Calculated properties

## gaseous GaMe, name: methylgallium
PBE0-D3(BJ)//ωB97X-D3(BJ) results
remark: not checked against measurements
AIE: 7.72 eV

## Cu (Fm-3m), interstitial F at the 1/2⟨110⟩ edge dislocation, Burgers vector 1/2⟨110⟩, line along ⟨112⟩, glide plane (111), one defect per 8.7 Å of line
PBEsol results
distance between F and its closest neighboring atom in the bulk: 1.92 Å
Löwdin atomic charge on F (bulk): -0.63 e